P3121 Te(10-10) on P-3m1 Nd2O2Se(0001) was studied in r2SCAN+rVV10 with HSE06 band edges (remark: 4f levels left out), where its valence-band edge of Te above that of Nd<sub>2</sub>O<sub>2</sub>Se equals 0.299 eV and its conduction-band edge of Te above that of Nd<sub>2</sub>O<sub>2</sub>Se equals -2.27 eV.
Within r2SCAN+rVV10 with HSE06 band edges, La<sub>2</sub>Hf<sub>2</sub>O<sub>7</sub>(110)/Ba<sub>2</sub>ZnSb<sub>2</sub>(011) is found to have a valence-band edge of La<sub>2</sub>Hf<sub>2</sub>O<sub>7</sub> above that of Ba<sub>2</sub>ZnSb<sub>2</sub> of -3.71 eV and a conduction-band edge of La<sub>2</sub>Hf<sub>2</sub>O<sub>7</sub> above that of Ba<sub>2</sub>ZnSb<sub>2</sub> of 1.58 eV.
Within r2SCAN+rVV10 with HSE06 band edges, F-43m ScAuSn(100) on P63mc CdS(10-10) is found to have a valence-band edge of ScAuSn above that of CdS of 1.94 eV and a conduction-band edge of ScAuSn above that of CdS of -0.0927 eV.
Within r2SCAN+rVV10 with HSE06 band edges, P63/mmc LaSeF(10-14) on P63/mmc YSF(10-10), fit 2 is found to have a valence-band edge of LaSeF above that of YSF of 0.612 eV and a conduction-band edge of LaSeF above that of YSF of -0.474 eV.